ωB97M-V/SMD//B3LYP-D4 gives the first TS in the Sn-O bond-breaking reaction of H2PO4⁻(aq) with the SnO2 model cluster Sn(OH)3-OSn(OH)3 (3 further explicit waters, etchant at 1 mol/L, a path on which the metal first binds the new group; at this point: Sn-O forms) a Sn-O Wiberg bond order (bond to the leaving group) of 0.49, an IAO charge on the central Sn atom of 1.98 e, an IAO-derived partial atomic charge on the O being displaced of -0.84 e and a Sn-O WBO (bond being formed) of 0.08.

ωB97M-V/SMD//B3LYP-D4 gives the first transition state in the aqueous cleavage of the Sn-O bond of Sn(OH)3-OIn(OH)2(H2O) (a cluster model of an oxide of In, Ga, Zn or Sn, such as IGZO or ITO) by HF (3 further explicit waters, etchant at 1 mol/L, a path on which the metal first binds the new group; at this point: Sn-F forms) a Sn-O Wiberg bond order (bond to the leaving group) of 0.44, an IAO charge on the central Sn atom of 1.97 e, an IAO-derived partial atomic charge on the O being displaced of -0.86 e and a Sn-F WBO (bond being formed) of 0.05.

ωB97M-V/SMD//B3LYP-D4 gives Sn(OH)3-OSn(OH)3 (SnO2 cluster model) + F⁻ at TS1 of aqueous Sn-O bond cleavage (6 further explicit waters, etchant at 1 mol/L, a path on which the metal first binds the new group; at this point: Sn-F forms and H transfer) a Sn-O Wiberg bond order (bond to the leaving group) of 0.45, an IAO charge on the central Sn atom of 1.97 e, an IAO-derived partial atomic charge on the O being displaced of -0.86 e and a Sn-F WBO (bond being formed) of 0.07.

ωB97M-V/SMD//B3LYP-D4 predicts that TS2 for cleavage of the Sn–O bond of the SnO2 model cluster Sn(OH)3-OSn(OH)3 by HF in water (no further explicit waters, etchant at 1 mol/L, a path on which the metal first binds the new group; at this point: H transfer) has a Sn-O Wiberg bond order (bond to the leaving group) of 0.47, an IAO charge on the central Sn atom of 2.06 e and an IAO-derived partial atomic charge on the O being displaced of -0.93 e.

ωB97M-V/SMD//B3LYP-D4 predicts that the second intermediate in the aqueous cleavage of the Sn-O bond of Sn(OH)3-OSn(OH)2CH3 (a cluster model of a tin-oxo resist) by HF (3 further explicit waters, etchant at 1 mol/L, a path on which the metal first binds the new group; at this point: with the bond whole and a new group other than water on the metal) has a Sn-O Wiberg bond order (bond to the leaving group) of 0.34, an IAO charge on the central Sn atom of 1.99 e, an IAO-derived partial atomic charge on the O being displaced of -0.85 e and a WBI(Sn–F, new bond) of 0.46.

ωB97M-V/SMD//B3LYP-D4 gives the transition state in the aqueous cleavage of the Sn-O bond of Sn(OH)3-OSn(OH)3 (a cluster model of SnO2) by acid hydrolysis with H3O⁺ (3 further explicit waters, etchant at 1 mol/L, hydrolysis; at this point: Sn-O breaks) a Sn-O Wiberg bond order (bond to the leaving group) of 0.05, an IAO charge on the central Sn atom of 2.01 e and an IAO-derived partial atomic charge on the O being displaced of -0.87 e.

ωB97M-V/SMD//B3LYP-D4 gives the second intermediate in the aqueous cleavage of the Sn-O bond of Sn(OH)3-OIn(OH)2(H2O) (a cluster model of an oxide of In, Ga, Zn or Sn, such as IGZO or ITO) by H3PO4 (3 further explicit waters, etchant at 1 mol/L, a path on which the metal first binds the new group; at this point: with the bond whole and a new group other than water on the metal) a Sn-O Wiberg bond order (bond to the leaving group) of 0.41, an IAO charge on the central Sn atom of 1.96 e and an IAO-derived partial atomic charge on the O being displaced of -0.86 e.

ωB97M-V/SMD//B3LYP-D4 gives the first transition state in the aqueous cleavage of the Sn-O bond of Sn(OH)3-OGa(OH)2(H2O) (a cluster model of an oxide of In, Ga, Zn or Sn, such as IGZO or ITO) by HF2⁻ (3 further explicit waters, etchant at 1 mol/L, a path on which the metal first binds the new group; at this point: Sn-F forms) a Sn-O Wiberg bond order (bond to the leaving group) of 0.42, an IAO charge on the central Sn atom of 1.98 e, an IAO-derived partial atomic charge on the O being displaced of -0.85 e and a Sn-F WBO (bond being formed) of 0.07.

ωB97M-V/SMD//B3LYP-D4 gives the second intermediate in the aqueous cleavage of the Sn-O bond of Sn(OH)3-OZn(OH)(H2O)2 (a cluster model of an oxide of In, Ga, Zn or Sn, such as IGZO or ITO) by HF (3 further explicit waters, etchant at 1 mol/L, a path on which the metal first binds the new group; at this point: with the bond whole and a new group other than water on the metal) a Sn-O Wiberg bond order (bond to the leaving group) of 0.22, an IAO charge on the central Sn atom of 1.98 e, an IAO-derived partial atomic charge on the O being displaced of -0.79 e and a WBI(Sn–F, new bond) of 0.46.

ωB97M-V/SMD//B3LYP-D4 predicts that the second transition state in the aqueous cleavage of the Sn-O bond of Sn(OH)3-OSn(OH)3 (a cluster model of SnO2) by F⁻ (1 further explicit water, etchant at 1 mol/L, a path on which the metal first binds the new group; at this point: H transfer) has a Sn-O Wiberg bond order (bond to the leaving group) of 0.48, an IAO charge on the central Sn atom of 2.01 e and an IAO-derived partial atomic charge on the O being displaced of -0.96 e.

ωB97M-V/SMD//B3LYP-D4 gives the first transition state in the aqueous cleavage of the Sn-O bond of Sn(OH)3-OSn(OH)2CH3 (a cluster model of a tin-oxo resist) by F⁻ (3 further explicit waters, etchant at 1 mol/L, a path on which the metal first binds the new group; at this point: Sn-F forms and H transfer) a Sn-O Wiberg bond order (bond to the leaving group) of 0.43, an IAO charge on the central Sn atom of 1.96 e, an IAO-derived partial atomic charge on the O being displaced of -0.87 e and a Sn-F WBO (bond being formed) of 0.04.

ωB97M-V/SMD//B3LYP-D4 predicts that transition state 1 in the aqueous-phase Sn–O scission of the SnO2 model cluster Sn(OH)3-OSn(OH)3 by HF (no further explicit waters, etchant at 1 mol/L, a path on which the metal first binds the new group; at this point: Sn-F forms and H transfer) has a Sn-O Wiberg bond order (bond to the leaving group) of 0.67, an IAO charge on the central Sn atom of 2.00 e, an IAO-derived partial atomic charge on the O being displaced of -1.02 e and a Sn-F WBO (bond being formed) of 0.09.